With r2SCAN+rVV10, we obtain for UTl<sub>2</sub>Br<sub>6</sub> in P-1 a formation enthalpy of -1.34 eV atom⁻¹.
Calculations on SrAmVO4 in I4mm with r2SCAN+U yield a formation enthalpy of -3.00 eV atom⁻¹.
Calculations on CaC2O4N4H6 in P21/c with r2SCAN+rVV10 yield a formation enthalpy of -0.92 eV atom⁻¹.
Calculations on C10H10AuN2S8 in P-1 with r2SCAN+rVV10 yield a formation enthalpy of 0.03 eV atom⁻¹.
With r2SCAN+rVV10, we obtain for Sr$_2$TeSe in P4/mmm a formation enthalpy of -2.17 eV atom⁻¹.
With DFT-r2SCAN, we obtain for hafnium titanium phosphide (HfTiP$_2$) in P6$_3$mc a formation enthalpy of -1.37 eV atom⁻¹.
Calculations on Mg12Ag6Al in R-3 with DFT-r2SCAN yield a formation enthalpy of -0.08 eV atom⁻¹.
With DFT-r2SCAN, we obtain for vanadium arsenide (V$_{12}$As$_7$) in P-6 a formation enthalpy of -0.55 eV atom⁻¹.
Calculations on yttrium scandium bromide (YScBr$_6$) in C2 with r2SCAN+rVV10 yield a formation enthalpy of -2.04 eV atom⁻¹.
Calculations on intermetallic Ba$_2$GaSn$_6$ in Fm-3m with DFT-r2SCAN yield a formation enthalpy of -0.35 eV atom⁻¹.
Calculations on C14 FeBe$_2$ with DFT-r2SCAN yield a formation enthalpy of -0.23 eV atom⁻¹.
Calculations on scandium titanium zinc oxide (Sc$_2$TiZnO) in P4/mmm with DFT-r2SCAN yield a formation enthalpy of -1.41 eV atom⁻¹.
With DFT-r2SCAN, we obtain for Sr$_{17}$Ge$_6$N$_{14}$ in P-1 a formation enthalpy of -0.78 eV atom⁻¹.
With r2SCAN+U+rVV10, we obtain for cesium yttrium iron chloride (CsYFe$_2$Cl$_8$) in P-1 a formation enthalpy of -1.83 eV atom⁻¹.
Calculations on Fr$_3$Sb$_5$O$_9$ in P31m with r2SCAN+rVV10 yield a formation enthalpy of -1.52 eV atom⁻¹.
Calculations on PbHf(AsO$_4$)$_2$ in C2/m with DFT-r2SCAN yield a formation enthalpy of -2.00 eV atom⁻¹.
Calculations on Y$_2$Fe$_2$Si$_2$B in C2/m with DFT-r2SCAN yield a formation enthalpy of -0.57 eV atom⁻¹.
With DFT-r2SCAN, we obtain for TaRu5 in Cmmm a formation enthalpy of -0.10 eV atom⁻¹.
With DFT-r2SCAN, we obtain for intermetallic LaYMg$_2$ in Fm-3m a formation enthalpy of -0.12 eV atom⁻¹.
Calculations on In$_2$AlSbSe$_6$ in C2/c with r2SCAN+rVV10 yield a formation enthalpy of -0.58 eV atom⁻¹.
Calculations on intermetallic FeCu$_3$ in R-3m with DFT-r2SCAN yield a formation enthalpy of 0.09 eV atom⁻¹.
With r2SCAN+U, we obtain for calcium yttrium molybdenum oxide (CaY$_2$MoO$_6$) in P1 a formation enthalpy of -3.23 eV atom⁻¹.
Calculations on ZrFePH in P4/nmm with DFT-r2SCAN yield a formation enthalpy of -0.78 eV atom⁻¹.
With DFT-r2SCAN, we obtain for intermetallic Mg$_5$Bi in R32 a formation enthalpy of -0.02 eV atom⁻¹.